First-principles data

Y3Pd2 (R-3, #148) / DFT-r2SCAN / net moment: 0.00 μB per atom
ThGaAl (P-6m2, #187) / r²SCAN+rVV10 / volume: 22.5 Å³ per atom
MnSbSe2Cl (C2/m) / r²SCAN+rVV10 / largest atomic moment: 4.41 μB / magnetisation: 0.00 T / lead of parallel spins over the best other order: -24 meV per magnetic atom
LuInGa2O6 (Ibca, #73) / DFT-r2SCAN / energy of formation: -2.46 eV per atom
KCuSe (P63/mmc, #194) / r²SCAN+rVV10 / lowest optical vibration: 54 cm⁻¹ / highest vibration at Γ, with the longitudinal shift: 218 cm⁻¹ / frequency of K in step with its own copies: 125 cm⁻¹
CsBrClF (Cm, #8) / DFT-HSE06 / calculated least direct gap: 4.35 eV
BiMgSe2I (C2/m, #12) / r²SCAN+rVV10 / volume: 28.0 Å³ per atom
NbSeBr3 (P63/m, #176) / r²SCAN+D4 / calculated Kane energy of the transition across the least direct gap: 1.11 eV